DD-PBE0 on HSE06 geometries predicts that Al on Hf's site next to N on O's site in HfZrO4 in Pc (polar orthorhombic phase, Hf and Zr in alternate (001) planes, charge +3, spin 1/2, on the O site with 2 Hf and 1 Zr at a mean 2.11 Å, about C1 symmetry, nucleus: Zr with 7 O at 2.05 to 2.32 Å, 3.11 Å from the atom with the most spin) (remark: the isotropic part lacks core polarization) has an axial hyperfine parameter b of ⁹¹Zr (defined by A∥ = a + 2b) of -3.21 MHz.
r2SCAN with half a core hole predicts that an O atom (neighbours Ga at 1.79 Å (which has 4 O), Ga at 1.88 Å (5 O), Ga at 1.99 Å (5 O); 1.44 Å from the defect) at an O vacancy (charge +2; the missing O was bonded to 3 Ga; nearest metals Ga at 1.6 Å, Ga at 2.1 Å, Ga at 2.2 Å, Ga at 3.1 Å and Ga at 3.3 Å) in amorphous Ga2O3 (a-Ga2O3) (spectrum broadened by 1 eV, photon energies calibrated using the experimental ZnO peak) (remark: such values missed their lab check; a learned potential made the glass; includes a lasting rearrangement of the glass) has an onset energy of the oxygen K-edge NEXAFS spectrum at the 0.25 Mb level of 533.26 eV, a center of mass of the O K-edge XAS spectrum between 528 and 548 eV of 539.34 eV, an energy of the 1st of 4 peaks in the oxygen K-edge X-ray absorption spectrum of 535.4 eV, an E_peak (O K-edge XAS, 2nd of 4 peaks) of 537.9 eV, an O K-edge XANES peak position (peak 3 of 4) of 541.3 eV and an O K-edge XAS peak position (4th of 4 peaks) of 545.6 eV.
harmonic transition-state theory on RPBE//rev-vdW-DF2 predicts that the loss of one H atom from adsorbed HCOOH to the Rh(211) surface, leaving COOH* and H*, at a CO precoverage of 9.4 per nm² (surface cell area 1.07 nm²) (remark: the barrier may be too high, as the path starts above the reactants' lowest state; any barrier to entering the layer is left out) has a decadic logarithm of the reactive sticking coefficient at 300 °C in the absence of blocking by the layer of -17.5.
r2SCAN on r2SCAN+rVV10 geometries gives a Si atom (in Br3Si; bonded to 3 Br, and to O of the surface) of reacted SiBr4 (split into Br3Si (on O and Zr) and Br (on Zr)) on clean monoclinic ZrO2(-111) surface (coverage 0.75 × 10¹⁴ cm⁻²) (remark: other products may be lower) a ground-state Bader charge of Si of 2.78 e, a Si Bader charge (core-hole state, incl. hole charge) of 1.93 e and a screening electrons gained by the adsorbate with the core hole (Bader count, which overstates charge transfer) of 0.30.
r2SCAN+rVV10 gives a TiN(001)/P4mm-PbZr0.5Ti0.5O3(001)/TiN(001) capacitor under short-circuit boundary conditions (17 cation planes thick, ending in PbO, ordered alloy, rock-salt TiN strained to fit the film, abrupt single-domain model, planes counted from the interface that the polarization points away from) (remark: not checked against measurements; the electrode is strained by up to 5.5%) a g(E_F) for cation layer 1 of 0.099 per eV per cation, a g(E_F) for cation layer 2 of 0.13 per eV per cation, a g(E_F) for cation layer 3 of 0.0041 per eV per cation, a g(E_F) for cation layer 4 of 0.0053 per eV per cation, a g(E_F) for cation layer 5 of 0.00023 per eV per cation and a g(E_F) for cation layer 6 of 0.00018 per eV per cation.
a collision-limit estimate on r2SCAN-D4//PBE0-D3(BJ) with Lindemann falloff gives the gas-phase reaction Rh2Cl2(PF3)4 → Rh2Cl2(PF3)3 + PF3 (remark: not checked against measurements; the program warned about an electronic state) a log k upper limit (base 10, k in s⁻¹) at 300 °C and 100 Pa N2 of -2.3.
r2SCAN+rVV10//rev-vdW-DF2 predicts that the reaction Al(N(CH3)2)I2* → Al(N(CH3)2)I* + I* on Al/Cu-terminated θ-CuAl2(101) (remark: the same calculation in rev-vdW-DF2 missed its lab check) has an energy barrier for the surface reaction from the adsorbed initial state of 0.01 eV and an apparent activation barrier, referenced to the gas-phase reactant of -2.57 eV.
HSE06 hybrid DFT predicts that interstitial In near the interface of amorphous HfO2 on amorphous In3GaZn2O8 (2.3 Å into the amorphous In3GaZn2O8 from interface 1, bonded to 5 O at charge +3, bonded to 1 In + 4 O at charge +1) (remark: one site in one model; one charge is only metastable; the glass itself may hold the carrier; includes a wider rearrangement of the stack; this method missed its lab check; includes rebonding) has a mass-weighted atomic displacement on charge capture or emission, ΔQ (+3/+1) of 13.9 amu^½ Å.
HSE06 hybrid DFT predicts that an O vacancy in the near-interface region of crystalline monoclinic HfO2(001) on amorphous SiO2 (d = 0.8 Å from interface 2 into m-HfO2) (remark: one site in one model; shallow levels aren't counted; a lower state of another sort isn't counted) has a stable charge state (E_F at VBM of monoclinic HfO2) of 2 e and a stable charge state for a Fermi level at the conduction band bottom of monoclinic HfO2 of -1 e.
ωB97X-D3(BJ) predicts that the gas-phase oxidative addition CuCl + GeH4 → CuH(GeH3)Cl has a first reactant's Hirshfeld charge on copper of 0.42 e, a Ge–H bond length (reacting bond, second reactant) of 1.53 Å, a Mayer's bond order for the reacting germanium-hydrogen bond in the second-listed reactant of 0.96 and a Hirshfeld partial charge on the Ge atom of the second reactant of 0.24 e.
PBEsol on HSE06 geometries gives a defect pair of Mg substituting for Al and Zn substituting for Al (MgAl–ZnAl) in aluminium nitride (charge -1, spin 1/2, about Cs symmetry, nucleus: N with 2 Al at 1.86 Å, 1 Mg at 2.05 Å and 1 Zn at 2.11 Å, with the most spin) an isotropic ¹⁴N hfcc of 10.8 MHz, a ¹⁴N dipolar HFCC A_dip (A∥ = A_iso + 2A_dip) of 21.6 MHz, a C_Q(¹⁴N) of 4.30 MHz and a spin density integrated over the atom's Voronoi cell of 0.461 electrons.
r2SCAN+rVV10 predicts that one H atom on free-standing monolayer h-BN, single B vacancy with 3 rim atoms replaced by O (remark: the atom probably desorbs more easily than it passes) has a ΔZPE (transition state minus adsorbed state) for passage through the sheet of 0.14 eV.
r2SCAN+rVV10 predicts that a gain peak (mostly the antisymmetric deformation of CH3 bonded to In) in the infrared difference spectrum (after less before, reacting groups only, field normal to the surface, 20 cm-1 line width) of the step InMe3 → InMe2* + Me* on Ru(0001), with a quarter layer of O in hcp hollows (2×2) (cell area 1.0 nm²) (remark: not checked against measurements; the product may have lower forms) has a gain in integrated IR intensity per cell, taken as that of one line of matching height of 1.1 km/mol.
RPBE//rev-vdW-DF2 predicts that an adlayer of CO on Al-terminated Ni2Al3(10-11) (1.21 nm² cell) (remark: not checked against measurements; the surface itself rearranges; a forced packing, past saturation) has a mean adsorption energy (per adsorbate, negative for favorable adsorption) at a surface density of 14.1 nm⁻² of 0.01 eV.
r2SCAN with a full core hole gives an O atom (of a hydroxyl; neighbours Zn at 1.98 Å (which has 4 O), Zn at 2.02 Å (4 O), Zn at 2.03 Å (4 O); H at 1.008 Å; 1.01 Å from the defect) at interstitial H (charge +1; as a hydroxyl; nearest metals Zn at 2.4 Å, Zn at 2.5 Å, Zn at 2.5 Å, Zn at 2.6 Å and Zn at 2.6 Å) in amorphous Ga-Zn oxide (Ga:Zn = 1:5) (1 eV broadening, energy scale calibrated to ZnO's measured peak) (remark: not checked against measurements; a learned potential made the glass) a σ_peak (O K-edge absorption, 1st of 2 peaks) of 0.94 Mb and an O K-edge absorption cross section at the 2nd of 2 peaks of 1.73 Mb.
HSE06-D3(BJ) predicts that the band of the Si-O stretch of OH bonded to Hf and Si (one mode per cell) at the reacting site after the step (O)2HfCl2* + H2O → (O)2HfCl(OH)* + HCl (earlier: HfCl4 binds at O-H and loses Cl as HCl, then the grafted group loses Cl as HCl to another O-H) on amorphous SiO2 surface model (OH coverage = 4.1 nm⁻²) (cell area 1.5 nm²) (remark: not checked against measurements; one small patch, and a learned potential made the glass; the product may have lower forms) has a per-cell infrared absorption intensity for light polarized normal to the surface of 34 km/mol.